DFT results

At the hybrid DFT (HSE06) level, a neutral Se-on-S antisite defect in Hg4 S1 Se2 Te1 (space group I-42m) (32-atom cell, from the pure elements) (remark: doubtful: it includes the strain energy of another functional's geometry) shows a defect formation energy of -0.19 eV.

At the SevenNet-0 (machine-learned potential) level, neutral Ti at an interstitial site in Sr2PbO4-type cadmium stannate (28-atom cell, from the pure elements) shows a defect formation energy of 0.01 eV.

At the DFT (r2SCAN) level, a neutral Ti-on-vanadium antisite defect in Mo3 Ti1 V4 (space group P4/mmm) (32-atom cell, from the pure elements) shows a defect formation energy of 0.19 eV.

At the SevenNet-l3i5 (machine-learned potential) level, the neutral Sn self-interstitial in zinc metastannate (space group R32) (40-atom cell, from the pure elements) shows a defect formation energy of 4.65 eV.

At the PET-MAD-S 1.6 (machine-learned potential) level, a neutral Sn-on-Si antisite (site 4 of 5) in SnSi4 (space group Cm) (30-atom cell, Sn-rich) shows a defect formation energy of 0.51 eV.

According to DFT (PBEsol), the neutral O vacancy (3-fold site) in Al2 Ba1 O8 Ti2 (space group P-3) (26-atom cell, from the pure elements) has a defect formation energy of 6.08 eV.

At the vdW-DF3-opt1 level, a neutral W-on-Al antisite defect in Al1 V3 W2 (space group P4/mmm) (24-atom cell, from the pure elements) (remark: doubtful: it includes the strain energy of another functional's geometry) shows a defect formation energy of 0.51 eV.

According to DFT (PBEsol), neutral H at an interstitial site in Ag1 La1 Pd1 Sn2 (space group P4/nmm) (30-atom cell, from the pure elements) has a defect formation energy of 0.17 eV.

According to MACE-MPA-0 (machine-learned potential), a neutral P-on-Ga antisite defect (site 5 of 8) in ordered GaP0.375As0.625 (space group R3m) (48-atom cell, from the pure elements) has a defect formation energy of 2.16 eV.

At the hybrid DFT (HSE06) level, neutral H at an interstitial site in Hf3 O8 V1 (space group C2/m) (36-atom cell, from the pure elements) (remark: doubtful: it includes the strain energy of another functional's geometry) shows a defect formation energy of -0.61 eV.

At the hybrid DFT (HSE06) level, the neutral Cd self-interstitial in ordered CdSe0.75Te0.25 (space group P3m1) (48-atom cell, from the pure elements) (remark: doubtful: it includes the strain energy of another functional's geometry) shows a defect formation energy of 1.92 eV.

At the hybrid DFT (HSE06) level, the neutral Cu vacancy (5-fold site) in Ag1 Cu3 Sb4 Sr2 (space group P-4m2) (30-atom cell, from the pure elements) (remark: doubtful: it includes the strain energy of another functional's geometry) shows a defect formation energy of 0.50 eV.

According to hybrid DFT (HSE06), the neutral In vacancy (next to 4 Au, 3 In and 3 Sn) in Au4 In4 Sb1 Sn3 (space group P1) (36-atom cell, from the pure elements) (remark: doubtful: it includes the strain energy of another functional's geometry) has a defect formation energy of 0.55 eV.

At the hybrid DFT (HSE06) level, a neutral P-on-Al antisite defect in Al1 In3 N2 P2 (space group Pmm2) (32-atom cell, from the pure elements) (remark: doubtful: it includes the strain energy of another functional's geometry) shows a defect formation energy of 1.74 eV.

According to SOGGA, a neutral Se vacancy in Sc2SeS (space group P63/mmc) (32-atom cell, from the pure elements) (remark: doubtful: it includes the strain energy of another functional's geometry) has a defect formation energy of 4.27 eV.

At the PET-OMat-S+D3(BJ) (machine-learned potential) level, a neutral Ga-on-Sb antisite defect in Bi1 Ga2 Sb1 (space group P-4m2) (32-atom cell, from the pure elements) shows a defect formation energy of 0.73 eV.